Simulation summary

With harmonic transition-state theory on optB88-vdW//rev-vdW-DF2, we obtain for the reaction CN* → C* + N* on Si/Ti-terminated C54-TiSi2(131) (axes a < b < c) (remark: the same calculation in rev-vdW-DF2 missed its lab check on barriers) a log10 of the forward rate constant in s⁻¹ at 200 °C of -1.0, a log10 of the forward rate constant in s⁻¹ at 300 °C of 1.5 and a log10 of the forward rate constant in s⁻¹ at 400 °C of 3.3.
Calculations on Ta(NH<sub>2</sub>)Cl<sub>4</sub>* → TaCl<sub>4</sub>* + NH<sub>2</sub>* on the N-terminated ε-TaN(10-11) surface with harmonic transition-state theory on r2SCAN+rVV10//rev-vdW-DF2 (remark: the same calculation in rev-vdW-DF2 missed its lab check on barriers; a bond is so stretched that an adsorbate may be little more than its pieces) yield a log10 of the forward rate constant in s⁻¹ at 200 °C of 9.9, a log10 of the forward rate constant in s⁻¹ at 300 °C of 10.5 and a log10 of the forward rate constant in s⁻¹ at 400 °C of 10.9.
With harmonic transition-state theory on r2SCAN+rVV10//rev-vdW-DF2, we obtain for the reaction TiCpCl3* + AlCl3* → TiCpCl2* + AlCl4* on Al-terminated Al3Ti(110) (remark: the same calculation in rev-vdW-DF2 missed its lab check on barriers; may include the slab's own magnetism; a lower path, on which other bonds change too, may exist) a base-10 logarithm of the per-site forward rate constant in s⁻¹ at 200 °C and unit coverages of 4.6, a base-10 logarithm of the per-site forward rate constant in s⁻¹ at 300 °C and unit coverages of 5.8, a base-10 logarithm of the per-site forward rate constant in s⁻¹ at 400 °C and unit coverages of 6.6 and a log10 k<sub>b</sub> (s⁻¹ per site, unit coverages) at 300 °C of 2.6.
With harmonic transition-state theory on rev-vdW-DF2, we obtain for the reaction Ru(Me-amd)2* + O* → Ru(CH3NC(CH3)NCH2)(Me-amd)* + OH* on Ru(10-11) (Me-amd: N,N'-dimethylacetamidinate) (remark: this method missed its lab check on barriers) a base-10 logarithm of the per-site forward rate constant in s⁻¹ at 200 °C and unit coverages of 1.1, a base-10 logarithm of the per-site forward rate constant in s⁻¹ at 300 °C and unit coverages of 3.2, a base-10 logarithm of the per-site forward rate constant in s⁻¹ at 400 °C and unit coverages of 4.6 and a log10 k<sub>b</sub> (s⁻¹ per site, unit coverages) at 300 °C of 4.6.
Calculations on Al(CH3)Cl2* → AlCl2* + CH3* on Al-terminated γ-TiAl(110) with harmonic transition-state theory on optB88-vdW//rev-vdW-DF2 (remark: the same calculation in rev-vdW-DF2 missed its lab check on barriers) yield a log10 of the forward rate constant in s⁻¹ at 200 °C of 8.2, a log10 of the forward rate constant in s⁻¹ at 300 °C of 8.9, a log10 of the forward rate constant in s⁻¹ at 400 °C of 9.4, a log10 k<sub>b</sub> (s⁻¹ per site, unit coverages) at 300 °C of 10.9 and a log₁₀ of the surface reaction probability per collision from the gas phase at 300 °C of 0.0.
Calculations on the reaction ZnI2* → ZnI* + I* on Mo(110) with harmonic transition-state theory on RPBE//rev-vdW-DF2 (remark: a bond is so stretched that an adsorbate may be little more than its pieces; the barrier may be far too high, as the path may not begin at the reactant's lowest pose; the path may not begin at the reactant's pose; no saddle, as the path falls straight to the products) yield a log10 of the forward rate constant in s⁻¹ at 200 °C of 8.6, a log10 of the forward rate constant in s⁻¹ at 300 °C of 9.2, a log10 of the forward rate constant in s⁻¹ at 400 °C of 9.6 and a log10 k<sub>b</sub> (s⁻¹ per site, unit coverages) at 300 °C of 5.3.
Calculations on dissociation of adsorbed SiClF<sub>3</sub> into SiClF<sub>2</sub>* and F* on Si-terminated NiSi<sub>2</sub>(111) with harmonic transition-state theory on r2SCAN+rVV10//rev-vdW-DF2 (remark: the same calculation in rev-vdW-DF2 missed its lab check on barriers) yield a log10 of the forward rate constant in s⁻¹ at 200 °C of 0.6, a log10 of the forward rate constant in s⁻¹ at 300 °C of 2.5, a log10 of the forward rate constant in s⁻¹ at 400 °C of 3.9, a log10 k<sub>b</sub> (s⁻¹ per site, unit coverages) at 300 °C of -3.5 and a log₁₀ of the surface reaction probability per collision from the gas phase at 300 °C of -10.9.
With harmonic transition-state theory on optB88-vdW//rev-vdW-DF2, we obtain for the reaction SiH3SiHSiH3* → SiH3SiH* + SiH3* on Si-terminated Mo3Si(110) (remark: the same calculation in rev-vdW-DF2 missed its lab check on barriers; an adsorbate has partly split) a log10 of the forward rate constant in s⁻¹ at 200 °C of 8.8, a log10 of the forward rate constant in s⁻¹ at 300 °C of 9.5, a log10 of the forward rate constant in s⁻¹ at 400 °C of 10.0 and a log10 k<sub>b</sub> (s⁻¹ per site, unit coverages) at 300 °C of 4.6.
Calculations on the surface step CH<sub>2</sub>CH* + O* → CH<sub>2</sub>C* + OH* on the (111) face of copper with harmonic transition-state theory on rev-vdW-DF2 (remark: this method missed its lab check on barriers) yield a base-10 logarithm of the per-site forward rate constant in s⁻¹ at 200 °C and unit coverages of 4.7, a base-10 logarithm of the per-site forward rate constant in s⁻¹ at 300 °C and unit coverages of 6.2, a base-10 logarithm of the per-site forward rate constant in s⁻¹ at 400 °C and unit coverages of 7.2 and a log10 k<sub>b</sub> (s⁻¹ per site, unit coverages) at 300 °C of 3.3.
Calculations on CH<sub>2</sub>CCH dissociation into CH<sub>2</sub> and CHC on the Si-terminated (011) surface of IrSi (lattice axes b < a < c) with harmonic transition-state theory on rev-vdW-DF2 (remark: this method missed its lab check on barriers) yield a log10 of the forward rate constant in s⁻¹ at 200 °C of -0.7, a log10 of the forward rate constant in s⁻¹ at 300 °C of 1.8, a log10 of the forward rate constant in s⁻¹ at 400 °C of 3.5 and a log10 k<sub>b</sub> (s⁻¹ per site, unit coverages) at 300 °C of 5.1.
Calculations on MoCl<sub>5</sub>* + SiH<sub>3</sub>* → MoCl<sub>4</sub>* + SiH<sub>3</sub>Cl* on tetragonal MoSi<sub>2</sub>(112) (Si termination) with harmonic transition-state theory on RPBE//rev-vdW-DF2 (remark: only an estimate, as no saddle converged; further bonds break past the saddle) yield a base-10 logarithm of the per-site forward rate constant in s⁻¹ at 200 °C and unit coverages of -4.6, a base-10 logarithm of the per-site forward rate constant in s⁻¹ at 300 °C and unit coverages of -1.6, a base-10 logarithm of the per-site forward rate constant in s⁻¹ at 400 °C and unit coverages of 0.6 and a log10 k<sub>b</sub> (s⁻¹ per site, unit coverages) at 300 °C of 1.6.
With harmonic transition-state theory on rev-vdW-DF2, we obtain for the reaction Al(iPr-amd)(C2H5)* → Al(iPr-amd)* + C2H5* on Al-terminated θ-CuAl2(001) (iPr-amd: N,N'-diisopropylacetamidinate) (remark: this method missed its lab check on barriers; the saddle has no imaginary mode on a rigid slab) a log10 of the forward rate constant in s⁻¹ at 200 °C of 4.1, a log10 of the forward rate constant in s⁻¹ at 300 °C of 5.5, a log10 of the forward rate constant in s⁻¹ at 400 °C of 6.5 and a log10 k<sub>b</sub> (s⁻¹ per site, unit coverages) at 300 °C of 7.2.
With harmonic transition-state theory on r2SCAN+rVV10//rev-vdW-DF2, we obtain for the elementary step SiH<sub>4</sub>* → SiH<sub>3</sub>* + H* on the Ni-terminated (100) surface of δ-Ni<sub>2</sub>Si (axes b < a < c) (remark: the same calculation in rev-vdW-DF2 missed its lab check on barriers) a log10 of the forward rate constant in s⁻¹ at 200 °C of 11.6, a log10 of the forward rate constant in s⁻¹ at 300 °C of 11.9, a log10 of the forward rate constant in s⁻¹ at 400 °C of 12.0, a log10 k<sub>b</sub> (s⁻¹ per site, unit coverages) at 300 °C of 7.5 and a log₁₀ of the surface reaction probability per collision from the gas phase at 300 °C of 0.0.
With harmonic transition-state theory on r2SCAN+rVV10//rev-vdW-DF2, we obtain for N<sub>2</sub>H<sub>4</sub>* dissociation to NH<sub>2</sub>NH* + H* on Cl/Rh(111) with 4.0 Cl atoms/nm² (slab cell with a surface area of 1.01 nm²) (remark: the same calculation in rev-vdW-DF2 missed its lab check on clean surfaces' barriers; the slab's lower magnetic state isn't used) a log10 of the forward rate constant in s⁻¹ at 200 °C of 3.7, a log10 of the forward rate constant in s⁻¹ at 300 °C of 5.4, a log10 of the forward rate constant in s⁻¹ at 400 °C of 6.5 and a log10 k<sub>b</sub> (s⁻¹ per site, unit coverages) at 300 °C of 4.7.
Calculations on splitting of Rh(CH<sub>3</sub>)(CO)<sub>2</sub>* into Rh(CO)<sub>2</sub>* + CH<sub>3</sub>* on the mixed aluminum/rhodium-terminated RhAl(110) surface with harmonic transition-state theory on optB88-vdW//rev-vdW-DF2 (remark: the same calculation in rev-vdW-DF2 missed its lab check on barriers) yield a log10 of the forward rate constant in s⁻¹ at 200 °C of 7.2, a log10 of the forward rate constant in s⁻¹ at 300 °C of 8.1, a log10 of the forward rate constant in s⁻¹ at 400 °C of 8.7 and a log10 k<sub>b</sub> (s⁻¹ per site, unit coverages) at 300 °C of 5.5.
Calculations on the reaction Co(iPr-amd)2* + H* → Co(iPr-amd)* + HiPr-amd* on Si-terminated CoSi2(111) (HiPr-amd: N,N'-diisopropylacetamidine, iPr-amd: N,N'-diisopropylacetamidinate) with harmonic transition-state theory on r2SCAN+rVV10//rev-vdW-DF2 (remark: the same calculation in rev-vdW-DF2 missed its lab check on barriers; the path may rise further; the barrier may be far too high, as the path may not begin at the reactant's lowest pose; only an estimate, as no saddle converged) yield a base-10 logarithm of the per-site forward rate constant in s⁻¹ at 200 °C and unit coverages of -3.2, a base-10 logarithm of the per-site forward rate constant in s⁻¹ at 300 °C and unit coverages of -0.1, a base-10 logarithm of the per-site forward rate constant in s⁻¹ at 400 °C and unit coverages of 2.1 and a log10 k<sub>b</sub> (s⁻¹ per site, unit coverages) at 300 °C of -16.4.
With harmonic transition-state theory on RPBE//rev-vdW-DF2, we obtain for the reaction CH3CH(CH3)NCHCHN* → CH3CH(CH3)NCHCH* + N* on Ni/Si-terminated NiSi(111) a log10 of the forward rate constant in s⁻¹ at 200 °C of 1.3, a log10 of the forward rate constant in s⁻¹ at 300 °C of 3.4, a log10 of the forward rate constant in s⁻¹ at 400 °C of 4.8 and a log10 k<sub>b</sub> (s⁻¹ per site, unit coverages) at 300 °C of -2.2.
With harmonic transition-state theory on rev-vdW-DF2, we obtain for the elementary step CHCCHC* + * → CHCCH* + C* on Ir(111) (remark: this method missed its lab check on barriers) a log10 of the forward rate constant in s⁻¹ at 200 °C of -2.9, a log10 of the forward rate constant in s⁻¹ at 300 °C of -0.1, a log10 of the forward rate constant in s⁻¹ at 400 °C of 1.9 and a log10 k<sub>b</sub> (s⁻¹ per site, unit coverages) at 300 °C of 0.7.
Calculations on the elementary step Al(CH<sub>3</sub>)<sub>2</sub>* + ScBr<sub>3</sub>* → Al(CH<sub>3</sub>)<sub>2</sub>Br* + ScBr<sub>2</sub>* on Al/Sc-terminated Al<sub>3</sub>Sc(111) with harmonic transition-state theory on r2SCAN+rVV10//rev-vdW-DF2 (remark: the same calculation in rev-vdW-DF2 missed its lab check on barriers; the saddle is only one stage's, and another may be higher; a lower path, on which other bonds change too, may exist; DFT didn't follow the whole path) yield a base-10 logarithm of the per-site forward rate constant in s⁻¹ at 200 °C and unit coverages of 0.0, a base-10 logarithm of the per-site forward rate constant in s⁻¹ at 300 °C and unit coverages of 2.1, a base-10 logarithm of the per-site forward rate constant in s⁻¹ at 400 °C and unit coverages of 3.6 and a log10 k<sub>b</sub> (s⁻¹ per site, unit coverages) at 300 °C of 10.4.
With harmonic transition-state theory on optB88-vdW//rev-vdW-DF2, we obtain for Al–I bond cleavage in Al(N(CH<sub>3</sub>)<sub>2</sub>)3I* to give Al(N(CH<sub>3</sub>)<sub>2</sub>)3* and I* on the Al-terminated (110) surface of Al<sub>3</sub>Ta (remark: the same calculation in rev-vdW-DF2 missed its lab check on barriers) a log10 of the forward rate constant in s⁻¹ at 200 °C of 7.2, a log10 of the forward rate constant in s⁻¹ at 300 °C of 8.3, a log10 of the forward rate constant in s⁻¹ at 400 °C of 9.1 and a log10 k<sub>b</sub> (s⁻¹ per site, unit coverages) at 300 °C of 2.3.
Calculations on H atom transfer from adsorbed COOH to the Si-terminated (112) surface of tetragonal WSi<sub>2</sub>, leaving CO<sub>2</sub>* with harmonic transition-state theory on r2SCAN+rVV10//rev-vdW-DF2 (remark: the same calculation in rev-vdW-DF2 missed its lab check on barriers) yield a log10 of the forward rate constant in s⁻¹ at 200 °C of 12.2, a log10 of the forward rate constant in s⁻¹ at 300 °C of 12.4, a log10 of the forward rate constant in s⁻¹ at 400 °C of 12.5 and a log10 k<sub>b</sub> (s⁻¹ per site, unit coverages) at 300 °C of 3.9.
With harmonic transition-state theory on optB88-vdW//rev-vdW-DF2, we obtain for the reaction Al(CH2CHCH2)(N(CH3)2)2* → Al(CH2CHCH2)(N(CH3)2)* + N(CH3)2* on Al/Co-terminated CoAl(110) (remark: the same calculation in rev-vdW-DF2 missed its lab check on barriers; the program warned about an electronic state) a log10 of the forward rate constant in s⁻¹ at 200 °C of 7.0, a log10 of the forward rate constant in s⁻¹ at 300 °C of 8.3 and a log10 of the forward rate constant in s⁻¹ at 400 °C of 9.2.
Calculations on the surface step AlF* + H* → Al* + HF* on the Al/Ir-terminated IrAl(110) surface with harmonic transition-state theory on RPBE//rev-vdW-DF2 (remark: no saddle was found on the path) yield a base-10 logarithm of the per-site forward rate constant in s⁻¹ at 200 °C and unit coverages of -16.1, a base-10 logarithm of the per-site forward rate constant in s⁻¹ at 300 °C and unit coverages of -10.9 and a base-10 logarithm of the per-site forward rate constant in s⁻¹ at 400 °C and unit coverages of -7.3.
Calculations on the reaction TiCpNCl3* → TiCpNCl2* + Cl* on N/Ti-terminated TiN(100) with harmonic transition-state theory on rev-vdW-DF2 (remark: this method missed its lab check on barriers) yield a log10 of the forward rate constant in s⁻¹ at 200 °C of 8.5, a log10 of the forward rate constant in s⁻¹ at 300 °C of 9.3, a log10 of the forward rate constant in s⁻¹ at 400 °C of 9.9 and a log10 k<sub>b</sub> (s⁻¹ per site, unit coverages) at 300 °C of 8.0.
Calculations on the surface step Al(CH<sub>3</sub>)<sub>3</sub>Cl* + RuCl(CO)<sub>3</sub>* → Ru(CH<sub>3</sub>)Cl(CO)<sub>3</sub>* + Al(CH<sub>3</sub>)<sub>2</sub>Cl* on the aluminum-terminated (100) face of RuAl with harmonic transition-state theory on RPBE//rev-vdW-DF2 (remark: an adsorbate has partly split) yield a base-10 logarithm of the per-site forward rate constant in s⁻¹ at 200 °C and unit coverages of 0.1, a base-10 logarithm of the per-site forward rate constant in s⁻¹ at 300 °C and unit coverages of 2.4 and a base-10 logarithm of the per-site forward rate constant in s⁻¹ at 400 °C and unit coverages of 4.1.
Calculations on the reaction Ta(Cp)* → Ta(cyclo[CCHCHCHCH])* + H* on Si-terminated TaSi2(10-12) with harmonic transition-state theory on optB88-vdW//rev-vdW-DF2 (remark: the same calculation in rev-vdW-DF2 missed its lab check on barriers) yield a log10 of the forward rate constant in s⁻¹ at 200 °C of -5.3, a log10 of the forward rate constant in s⁻¹ at 300 °C of -2.2, a log10 of the forward rate constant in s⁻¹ at 400 °C of -0.1 and a log10 k<sub>b</sub> (s⁻¹ per site, unit coverages) at 300 °C of 0.0.
With harmonic transition-state theory on r2SCAN+rVV10//rev-vdW-DF2, we obtain for the reaction Co(CH2CHCH2)* + O* → Co* + CH2CHCH2O* on Co(0001) (remark: the same calculation in rev-vdW-DF2 missed its lab check on barriers; the saddle is only one stage's, and another may be higher; DFT didn't follow the whole path) a base-10 logarithm of the per-site forward rate constant in s⁻¹ at 200 °C and unit coverages of -4.6, a base-10 logarithm of the per-site forward rate constant in s⁻¹ at 300 °C and unit coverages of -1.5, a base-10 logarithm of the per-site forward rate constant in s⁻¹ at 400 °C and unit coverages of 0.7 and a log10 k<sub>b</sub> (s⁻¹ per site, unit coverages) at 300 °C of 3.8.